Calculated properties

DFT (PBEsol) run on one adsorbed O atom on an Rh(110) substrate (remark: not checked against measurements) finished: E_ad, free-atom reference (negative for exothermic adsorption) = -5.736 eV
RPBE run on Ru/Ir(111) (single Ru adatom, 0.25 ML O) (remark: the same calculation in r2SCAN+rVV10 missed its lab check on metal adatoms; the adatom is metastable, as it's lower once it enters or rearranges the surface; the added element's arrangement is assumed) finished: E_ad, free-atom reference (negative for exothermic adsorption) = -5.280 eV